{"compound": "Pt1 W3", "space_group": "No. 194", "method": "time-dependent r²SCAN", "main peak position of the TDDFT energy-loss function [eV]": 26.6}
{"compound": "sodium thioantimonite", "space_group": "No. 198", "method": "DFT (r2SCAN)", "calculated density [g/cm^3]": 2.93, "E_hull (compound itself excluded from the hull) [meV atom⁻¹]": 8, "cohesive energy (E_coh) [eV/atom]": 3.13}
{"compound": "As1 Na1 Te2", "space_group": "No. 4", "system": "gap: HSE06, wavelength: 1550, thickness: 500", "method": "HSE06 (with r²SCAN's spin-orbit coupling added)", "computed band-gap energy (incl. SOC) [eV]": 1.28, "computed Eg^dir − Eg (with SOC) [eV]": 0.17}
{"compound": "TlIBr2", "space_group": "R-3m", "method": "DD-r²SCANH with spin-orbit coupling", "computed electronic band gap [eV]": 2.52}